DFT results

gas-phase electron-impact dissociative ionization Cr(CO)5(OH2) + e⁻ → CO⁺ + Cr(CO)4(OH2) + 2e⁻ | B2GP-PLYP-D3(BJ)//ωB97X-D3(BJ) (remark: not checked against measurements) | 0 K thermochemical threshold energy 15.51 eV
rhombohedral BaTiO3 (R3m), interstitial N | r²SCAN with HSE06 band edges (remark: a lower state may be missing; the host's gap is unsure) | (3+/2+) defect level above the top of the valence band 1.45 eV | (3+/2+) defect level below the bottom of the conduction band 2.51 eV | (2+/0) defect level above the top of the valence band 1.84 eV | (2+/0) defect level below the bottom of the conduction band 2.12 eV | (0/1−) defect level above the top of the valence band 2.63 eV | (0/1−) defect level below the bottom of the conduction band 1.33 eV